DFT results

Q: What does vdW-DF-cx give for Mo2TeSe3 (P3m1)?
A: The ΔH_f is -0.6 eV per atom.